Simulation summary

At the RPBE-D3//r²SCAN+rVV10 level, hexafluoroacetylacetone (enol) adsorbed on bare bixbyite Y2O3(111) (coverage 0.52 per nm², reacted: split into C5HO2F6 (on Y) and H (on O), 1 O-H bond opened) (remark: not checked against measurements; other products may be lower) shows a reactive chemisorption energy, gas-phase reference (negative = exothermic) of -3.22 eV.

At the r²SCAN+rVV10 on rescaled rev-vdW-DF2 geometries level, subsurface interstitial P under the Ni-terminated δ-Ni2Si(100) surface (axes b < a < c, 1.9 P atoms/nm², most stable site up to 2.15 Å deep) (remark: the same calculation in rev-vdW-DF2 missed its lab check on pure metals; a host atom moved far off its site) shows a ΔE vs. P(ads) of 1.14 eV.

At the r²SCAN+rVV10 level, a Si atom (in H6NSi2; bonded to 3 H and N; one of 2 alike) of reacted trisilylamine (split into SiH3 (on O) and H6NSi2 (on Hf)) on bare monoclinic HfO2(-111) (coverage 0.76 per nm²) (remark: other products may be lower) shows a Si-H bond length (min) of 1.48 Å, a Si-H bond length (max) of 1.52 Å, a silicon–nitrogen bond length of 1.71 Å and a height above the topmost non-hydrogen atom of the adsorbate-free surface of 1.8 Å.

According to PBEsol on HSE06 geometries, a Nb interstitial (Nb_i) in diamond cubic Si (Fd-3m, No. 227) (charge +1, spin 1, about C3v symmetry, nucleus: Nb with 10 Si at 2.44 to 2.81 Å, part of the defect and with the most spin) (remark: sensitive to the k-mesh) has a Voronoi atomic spin population ρ of 0.396 electrons.

According to RPBE on r²SCAN geometries, Ag_Ta substitutional defect in amorphous Ta40W35Si25 (mean over sites) (remark: not checked against measurements; a learned potential made the glass; only 1 site gave a value; sites were chosen for an easy hop of the host's atom) has an energy gained on bringing a Ta vacancy from far away to a neighbouring site of 0.29 eV, a migration barrier into a neighboring Ta vacancy of 0.30 eV and an activation energy offset from tantalum self-diffusion by vacancy hopping (migration energy difference minus vacancy binding energy) of -0.41 eV.

At the r²SCAN+rVV10//rev-vdW-DF2 level, the reaction NiCp(NO)* → Ni(NO)* + (Cp)* on Ni/Si-terminated NiSi(111) (remark: the same calculation in rev-vdW-DF2 missed its lab check; DFT didn't follow the whole path) shows an activation energy from the adsorbed reactant of 1.25 eV and an E_TS relative to the gas-phase reactant of -2.02 eV.

According to transition-state theory on optB88-vdW//r²SCAN+rVV10, the reaction Ru(EtCp)(dmpd) → Ru(dmpd)* + EtCp* (Ru(EtCp)(dmpd) = (2,4-dimethylpentadienyl)(ethylcyclopentadienyl)ruthenium) at a full inhibitor layer of acetic acid (bound by AcOH → C2H3O2* + ½ H2; 5.6 per nm²) on clean TiN(100) (1.78 nm² cell, gas at 10 Pa) (remark: not checked against measurements; a surface atom is drawn up, over an unknown barrier; from a constrained structure, not a true saddle; its electronic state is in doubt; with estimated vibrations) has a log10 k_fwd (k_fwd in s⁻¹, adsorbed reactant) at 250 °C of -49.0.

According to ωB97X-D3(BJ), gaseous CrBr3⁺ (triplet, cation of: chromium tribromide) (remark: a ground state's spin is unsure) has a harmonic vibrational frequency of mode 1 of 6 (ascending order) of 36 cm-1, a harmonic vibrational frequency of mode 2 of 6 (ascending order) of 53 cm-1, a harmonic vibrational frequency of mode 3 of 6 (ascending order) of 88 cm-1, a harmonic vibrational frequency of mode 4 of 6 (ascending order) of 261 cm-1, a harmonic vibrational frequency of mode 5 of 6 (ascending order) of 414 cm-1 and a harmonic vibrational frequency of mode 6 of 6 (ascending order) of 473 cm-1.

At the r2SCAN level, an O atom (bonded to 2 In and 2 Zn; 2.77 Å from the defect) at interstitial H (charge +1; as a hydroxyl; nearest metals Zn at 2.5 Å, Zn at 2.6 Å, Zn at 2.6 Å, Zn at 2.9 Å and Zn at 3.0 Å) in a-InGaZnO (In:Ga:Zn = 1:1:2) (remark: not checked against measurements; a learned potential made the glass; includes a lasting rearrangement of the glass; without the cell's charged background, about 0.2 eV higher per unit of positive charge; with the core hole its sign may differ) shows an initial-state O 1s core-level shift (CLS) from the mean O binding energy in the defect-free film of -0.20 eV and a defect-induced initial-state shift in the O 1s binding energy of the same atom of 0.21 eV.

According to harmonic transition-state theory on r²SCAN+rVV10//rev-vdW-DF2, the elementary step C2H5* + * → C2H4* + H* on CoSi2(111) with Si termination (remark: the same calculation in rev-vdW-DF2 missed its lab check on barriers; the barrier may be too low, as DFT didn't follow the whole path) has a log10 k_fwd (s⁻¹) at 200 °C of 0.6, a log10 k_fwd (s⁻¹) at 300 °C of 2.6, a log10 k_fwd (s⁻¹) at 400 °C of 4.0 and a base-10 logarithm of the per-site reverse rate constant in s⁻¹ at 300 °C and unit coverages of 5.1.

At the optB88-vdW//rev-vdW-DF2 level, the reaction SiF2* → SiF* + F* on Co/Si-terminated CoSi(100) (remark: the same calculation in rev-vdW-DF2 missed its lab check) shows an activation energy from the adsorbed reactant of 0.81 eV and an E_TS relative to the gas-phase reactant of -1.30 eV.

According to LDA, GaN (wurtzite) ((0001) film at +2% biaxial strain) (remark: not checked against measurements) has an electromechanical coupling coefficient k_t² of 2.9 %.

At the LAK on r²SCAN geometries level, an O atom (bonded to 2 In and 2 Ga; 3.77 Å from the defect) at interstitial H (charge +1; as a hydroxyl; nearest metals Ga at 2.4 Å, In at 2.7 Å, Ga at 2.8 Å, In at 2.9 Å and In at 3.1 Å) in amorphous In-Ga oxide (In:Ga = 1:1) (remark: such values missed their lab check; a learned potential made the glass; includes a lasting rearrangement of the glass) shows an oxygen-17 quadrupolar coupling C_Q of 2.78 MHz.

At the PBEsol on r²SCAN geometries level, Si_W substitutional defect in amorphous W2N (mean over sites) (remark: not checked against measurements; a learned potential made the glass; some hops end in hardly any well; some hops differ from the host atom's; sites were chosen for an easy hop of the host's atom) shows an activation energy offset from tungsten self-diffusion by vacancy hopping (migration energy difference minus vacancy binding energy) of -0.39 eV.

At the r2SCAN level, the 96 O atoms in a-InGaZnO4 obtained at a quenching rate of 3 K ps⁻¹ (defect-free, quenched sample 1) (remark: not checked against measurements; a learned potential made the glass) shows an initial-state O 1s core-level shift (CLS) averaged over the 7 sites bonded to 2 In, 1 Ga and 1 Zn and referenced to the mean binding energy of all O sites of -0.08 eV, an average initial-state O 1s binding energy shift of the 6 atoms bonded to 2 In and 1 Zn, relative to the average over all O atoms of -0.38 eV, an average initial-state O 1s binding energy shift of the 3 atoms bonded to 2 In and 2 Zn, relative to the average over all O atoms of 0.09 eV, an average initial-state O 1s binding energy shift of the 5 atoms bonded to 3 In and 1 Ga, relative to the average over all O atoms of 0.24 eV, an average initial-state O 1s binding energy shift of the 3 atoms bonded to 3 In and 1 Zn, relative to the average over all O atoms of 0.12 eV and an average initial-state O 1s binding energy shift of the 6 atoms bonded to 1 In and 2 Ga, relative to the average over all O atoms of 0.08 eV.

At the r²SCAN with semicore states level, an O atom (bonded to 2 In and 2 Zn at 1.96 to 2.26 Å) in amorphous In-Zn oxide (In:Zn = 1:1) (defect-free, quenched sample 1) (remark: such values missed their lab check; a learned potential made the glass; the sign means little, as η is near 1) shows an oxygen-17 quadrupolar coupling C_Q of -0.96 MHz.

At the CCSD(T)//ωB97X-D3(BJ) level, the gas-phase dissociative ionization e⁻ + B(NMe3) → B⁺ + NMe3 + 2 e⁻ (remark: not checked against measurements) shows a thermochemical onset at 0 K of 9.14 eV.

According to r²SCAN+rVV10//rev-vdW-DF2, the reaction AlBrCl2* → AlCl2* + Br* on Al/Sc-terminated Al3Sc(111) (remark: this method puts whole depositions too far uphill) has an energy change of the surface reaction, each species adsorbed on its own of -0.22 eV.

At the rev-vdW-DF2 level, S interstitial impurity inside a free-standing trigonal-prismatic (2H) WS2 monolayer (remark: the same atoms are lower as another defect; not checked against measurements) shows a binding energy of the free neutral atom to the sheet (positive if bound) of -3.33 eV.

At the r²SCAN+rVV10 level, w-ZnO:Sr with Sr at 25% of cation sites (stress-free, one quasi-random Zn36Sr12O48 cell) shows a mean basal-plane Born effective charge of Zn (⊥ c) of 2.05 e, a Z*_33(Zn), mean, with axis 3 along c of 2.07 e, a mean basal-plane Born effective charge of Sr (⊥ c) of 2.38 e, a Z*_33(Sr), mean, with axis 3 along c of 2.47 e, a mean basal-plane Born effective charge of O (⊥ c) of -2.13 e and a Z*_33(O), mean, with axis 3 along c of -2.17 e.

According to RPBE//r²SCAN+rVV10, a neutral Be atom on Ga's site in clean (001) surface of GaAs in the c(4×4)β structure (1.28 nm² cell) (remark: r2SCAN+rVV10 missed its lab check) has a segregation energy from the ninth atomic layer to the third atomic layer (negative if favourable) of -0.03 eV, a segregation energy from the ninth atomic layer to the fifth atomic layer (negative if favourable) of 0.14 eV and a segregation energy from the ninth atomic layer to the seventh atomic layer (negative if favourable) of 0.06 eV.

At the r²SCAN on r²SCAN+rVV10 geometries level, an I atom (bonded to Ti, and to Ni of the surface; one of 2 alike) of intact adsorbed TiI4 on clean NiAl(110) (coverage 1.08 per nm²) (remark: at best metastable, as a reacted form is lower) shows an atoms-in-molecules (AIM) charge on I in the ground state of -0.49 e, an atoms-in-molecules (AIM) charge on I with the core vacancy present and its charge counted of -0.06 e and a change in adsorbate Bader electron population from the ground state to the core-hole state (overestimates electron transfer) of 0.69.

According to ωB97M-V/C-PCM//B3LYP-D4, the aqueous reaction Cl2 + In(OH)2(AsH2)(H2O) → AsH2Cl + InCl(OH)2(H2O) (undissociated molecules at 1 mol/L in pure water, no explicit solvent) (remark: checked against only a few measurements) has a free energy of reaction ΔG_r (T = 25 °C) of -249.9 kJ/mol.

At the CCSD(T)//ωB97X-D3(BJ) level, the gas-phase dissociative electron attachment e⁻ + SbH2(SMe) → SbH(SMe)⁻ + H (remark: not checked against measurements) shows a thermochemical onset at 0 K of 1.13 eV.

According to r²SCAN+rVV10, TiO2 (rutile phase, 8-f.u. supercell, 1 Ti replaced with Hf) ((101) film clamped to the lattice of SnO2, space group P1, the ideal rutile cell's axes) (remark: this method missed its lab check; for one orientation of the dopants; the cell is polar, so this may be a frozen ferroelectric's response; r2SCAN+rVV10 missed a lab check of how strain shifts anatase's soft mode; undoped rutile TiO2 comes out much too soft) has a soft-mode frequency along the a axis of 61 cm-1, a polar soft-mode frequency ω_SM along b of 57 cm-1, a frequency of the soft mode polarized along c of 87 cm-1, a soft-mode fraction of the ionic dielectric constant along a of 0.27, a soft-mode fraction of the ionic dielectric constant along b of 0.29 and a fraction of the c-axis ionic permittivity due to the soft mode of 0.34.

According to HSE06-D3(BJ)//r²SCAN+rVV10 with a ωB97M-V cluster correction, the reaction H2(g) + Cl* → H* + HCl(g) (exchange with a surface group; the two bonds swap partners) at a surface C atom on 4H-SiC(000-1) with all other sites capped by H (a neighbouring C bears H, 0.98 nm² cell) (remark: not checked against measurements) has an adsorption energy of the reactant before it reacts (negative values mean binding) of -0.07 eV, a ΔE_rxn from the separated reactants to the separated products of -0.68 eV, a product-complex energy relative to the separated reactants (products adsorbed, not yet desorbed) of -0.86 eV and a desorption energy of the gaseous product of 0.17 eV.

According to r²SCAN+rVV10, layered hexagonal phase of AlN with a lanthanum cation fraction of 8.33%, constrained to stay flat (clamped to the wurtzite phase's (0001) plane at -1% biaxial strain, one quasi-random Al44La4N48 cell) (remark: not checked against measurements) has an energy above the wurtzite film of 504.3 meV per formula unit.

At the r2SCAN level, monoclinic ZrO2 (P21/c) (clamped to the polar phase's (001) plane at +3% biaxial strain, in its own lowest orientation) (remark: not checked against measurements) shows a shortest lattice parameter of the pseudocubic cell of 5.127 Å, an intermediate pseudocubic lattice parameter of 5.224 Å and a longest pseudocubic lattice parameter of 5.445 Å.

According to r²SCAN+rVV10, the reaction Si-CH3 + HCl → Si-Cl + CH4 of one molecule with one Si-CH3 bond in porous organosilica glass (SiCOH) with Me/Si = 2/3 (simulation cell: Si27C18O45H54) (at one 1.84 Å bond picked for a low transition state, with the attacked Si bonded to O at 1.61, O at 1.63, O at 1.63 and C at 1.84 Å, and the leaving C to 3 H and 1 Si at angles of 111°, 111° and 112° to the bond, at the transition state) (remark: the glass is a bond-switching model) has a ν_imag (rest of the glass frozen) of 273 cm-1, a distance between the attacked Si and the leaving C of 2.22 Å, an interatomic distance from the attacked Si center to the Cl of the reacting molecule of 2.75 Å, a distance between the attacking molecule's chlorine and the transferring hydrogen of 1.88 Å and a distance between the leaving-group carbon and the transferring hydrogen of 1.21 Å.

At the r²SCAN+rVV10 level, Si(nPr)Cl3 adsorbed on hydroxylated anatase TiO2(001), with 4.7 terminal OH per nm² (coverage 0.78 per nm², intact) (remark: the real surface's reconstruction is left out) shows a min. d(Cl–Ti), adsorbate Cl to surface Ti of 2.50 Å, a min. d(Si–O), adsorbate Si to surface O of 1.67 Å, a closest H···Cl hydrogen-bonding contact, surface O-H as donor of 2.24 Å, a largest Si-Cl bond length change upon adsorption of 0.324 Å and a largest Si-C bond length change upon adsorption of 0.024 Å.

At the HSE06 on r²SCAN geometries level, an H atom (of a hydroxyl; nearest O at 0.969 and 2.17 Å; its O has Ga at 1.89 Å (which has 4 O), Zn at 2.00 Å (4 O)) at interstitial H (charge +1; as a hydroxyl; nearest metals Ga at 2.4 Å, Zn at 2.4 Å, Ga at 2.6 Å, In at 2.9 Å and Ga at 3.1 Å) in amorphous In-Ga-Zn oxide (In:Ga:Zn = 1:3:6) (remark: such values missed their lab check, which had only other elements; a learned potential made the glass) shows a NQCC C_Q for ²H of 0.285 MHz and an electric field gradient asymmetry parameter of 0.06.

According to RPBE on r²SCAN+rVV10 geometries, one V atom on a free-standing trigonal-prismatic (1H) WS2 monolayer missing two adjacent S atoms from its upper face (remark: the same calculation in r2SCAN+rVV10 missed its lab check) has a binding strength at the deepest site, measured from the isolated atom (positive if bound) of 3.62 eV, an energy of the transition state for crossing the sheet, with the free atom as zero of -0.33 eV, an energy relative to an adatom on the pristine sheet at its deepest site of -2.07 eV and a saddle-point energy for permeation through the sheet, relative to an adatom on the pristine sheet of 1.22 eV.